Computed values

A Ga–Li defect pair (Ga_Al–Li_Al) in AlN (Q = +1, S = 3/2, point group ~Cs) was studied in DD-PBE0 on HSE06 geometries, where its net spin on all the Al atoms equals 0.00 electrons, its net spin on all the Ga atoms equals 0.00 electrons, its net spin on all the Li atoms equals 0.12 electrons and its net spin on all the N atoms equals 2.88 electrons.
Y on Al's site next to Zr on Al's site in alpha-Al2O3 (space group R-3c) (charge 0, spin 1/2, about C3 symmetry) was studied in DD-PBE0 on HSE06 geometries, where its net spin on all the Al atoms equals 0.02 electrons, its net spin on all the O atoms equals 0.27 electrons, its net spin on all the Y atoms equals 0.09 electrons and its net spin on all the Zr atoms equals 0.62 electrons.